Simulation summary

Crystal & Space group & Theory & Result \\
\hline
MoTiN2 & P4/mmm & PET-OMAD-S (machine-learned potential) & lowest optical-branch frequency at the BZ center (negative for an imaginary mode) -265.3 1/cm \\
Ba2TiSnO6 & P4/mmm, no. 123 & LAK & me* 0.40 m₀ \\